First-principles data

Measurements on NdOF (phase not stated) find a refractive index of 1.82 (at 589 nm). NdOF (Pnma) was studied in r²SCAN, where its electronic part of the relative permittivity (εel) equals 3.61, its ionic dielectric constant equals 11.9, its index of refraction (n) equals 1.90, its optical anisotropy Δn equals 0.008, its optical reflectivity at photon energies below Eg equals 0.096 and its optical polarizability equals 4.63 Å³ per formula unit.